DFT results

Calculations on Si_La-F_O in A-La2O3 (charge +1, spin 1/2, on the O site with 6 La at a mean 2.73 Å, about C1 symmetry, nucleus: La with 7 O at 2.33 to 2.77 Å, 6.69 Å from the atom with the most spin) with HSE06 hybrid DFT (remark: hardly checked against measurements for such a metal; this charge is never the stable one; the cell is far too small for this state; the orbital term is left out, and may be large; the isotropic part lacks core polarization) yield a principal ¹³⁹La hyperfine value (smallest in size) of 23.8 MHz, a principal ¹³⁹La hyperfine value (middle in size) of 24.8 MHz and a principal ¹³⁹La hyperfine value (largest in size) of 25.1 MHz.